Simulation summary

orthorhombic CaFeO$_{3}$, (100) face, 5.3 Å film by SevenNet-l3i5 (machine-learned potential) => surface energy 0.7 J/m2